r2SCAN predicts that monoclinic Au2Ca6N (P2_1/c, No. 14) has a field gradient Vzz (Au) of 13.2 ×10²¹ V/m², a field gradient's asymmetry (Au) of 0.24, a quadrupole coupling size (Au) of 175 MHz and a highest NQR line (Au) of 88.4 MHz.